Simulation summary

## CdSn4Se5 (I4/m), +1.5% biaxial strain in the (001) plane
PET-OMAD-S (machine-learned potential) results
volume per atom: 26.2 Å³ per atom